DFT results

According to r2SCAN+SOC, CsNa2SbS4 (I-42m) has a hole effective mass mh* harmonically averaged over directions of 2.354 mₑ.